VScF6 (No. 225); r2SCAN meta-GGA (remark: doubtful: the cell and its end members may not have kept one structure); enthalpy of mixing ΔH_mix from the Pm-3m end members VF3 and ScF3 24.56 meV atom⁻¹